With r2SCAN+rVV10, we obtain for Fm-3m HfO2(110) on F-43m InAs(110) a work of separation per unit area of 0.93 J m-2, a shortest interatomic distance across the interface of 2.03 Å and an interface dipole of -1.31 eV.

Calculations on ScNi2(110)/β-MoTe2(001) with r2SCAN+rVV10 yield a work of separation per unit area of 1.77 J m-2, a shortest interatomic distance across the interface of 2.38 Å and a work function difference (ScNi2 minus MoTe2) of -0.56 eV.

With HSE06 + spin-orbit coupling, we obtain for the interface of Si1−xGex (x = 0.46875) with Ge on Ge(001) a conduction-band edge of Ge above that of Si0.53125Ge0.46875 of 0.373 eV, a valence-band edge of Si0.53125Ge0.46875 above that of Ge of -0.303 eV, a calculated band gap Eg of Si0.53125Ge0.46875 of 0.646 eV and a calculated band gap Eg of Ge of 0.716 eV.

With r2SCAN+rVV10, we obtain for I4/mcm Pt3Ge(101) on Pm-3m BaSnO3(100) a shortest interatomic distance across the interface of 1.87 Å and an interface dipole of 0.82 eV.

With r²SCAN, we obtain for crystalline Ta3ZrC4 on amorphous HfO2 with 7 O/nm² between them (remark: a learned potential made the glass) an electrode work function (WF) after interface cleavage of 5.135 eV.

With r2SCAN+rVV10 with HSE06 band edges, we obtain for TlInSe2(211) on a tetragonal GeO2(110) substrate a valence-band edge of TlInSe2 above that of GeO2 of 3.27 eV.

Calculations on ZrSi2(010)/PbSb2O6(10-12) with r2SCAN+rVV10 (remark: this method failed a lab check: work of separation) yield a work of separation per unit area of 2.53 J m-2.

With r2SCAN with hybrid band edges, we obtain for amorphous Sc2Ti2O7 on 4H-SiC (remark: a learned potential made the glass; this method failed a lab check: barrier for electrons) a CBO (Sc2Ti2O7 relative to 4H-SiC) of -0.204 eV.

Calculations on SiSe2(010)/InN(11-20) with r2SCAN+rVV10 yield a work of separation per unit area of 0.45 J m-2, a shortest interatomic distance across the interface of 2.97 Å and an interface dipole of -0.73 eV.

With r2SCAN+rVV10, we obtain for CaF2(111)/Ni(111) (remark: an idealized interface; this method failed its lab check) an inverse interfacial capacitance density at fixed ionic positions of 0.3 m²/F and a clamped-ion equivalent oxide thickness change ΔEOT of 0.1 Å.

Calculations on Cu(111) on rock salt-type TaC(001) with r2SCAN+rVV10 yield an interface separation energy of 2.53 J m-2, a work of adhesion (limited to the metal's work of cohesion) of 2.53 J m-2, a wetting angle of 69 degrees and an interfacial spacing d of 2.27 Å.

With r2SCAN+rVV10, we obtain for Sc(0001) on Si2N2O(110) (sinoite structure) an interfacial spacing d of 1.73 Å.

With r2SCAN+rVV10, we obtain for MgB7(001)/Ca2Pt3O8(0001) a work of separation per unit area of 4.27 J m-2, a shortest interatomic distance across the interface of 1.41 Å and an interface dipole of 0.76 eV.

With r2SCAN+rVV10 with HSE06 band edges, we obtain for Bi2Se3(0001) with a TiSi2(001) (Fddd) overlayer (remark: this method failed a lab check: a barrier's change between two metals on one substrate) a φBp of 1.28 eV.

Calculations on WSi3/ZrO2 with r²SCAN (remark: a learned potential made the glass) yield an electrode work function (WF) after interface cleavage of 4.690 eV and a rigid work of separation of 1.877 J m-2.

With r²SCAN, we obtain for crystalline Rh3Pt/HfO2, with 4.5 interfacial O atoms per nm² (remark: a learned potential made the glass; this method failed its lab check) an effective work function of 5.597 eV.